Ag on Zn's site next to F on O's site in wurtzite ZnO [P63mc] (charge +1, spin 1/2, about Cs symmetry, nucleus: Zn with 4 O at 1.95 to 1.99 Å, 3.06 Å from the atom with the most spin, mean of 2 alike) was studied in PBEsol on HSE06 geometries, where its ⁶⁷Zn quadrupolar coupling constant CQ equals -7.82 MHz and its spin density integrated over the atom's Voronoi cell equals 0.011 electrons.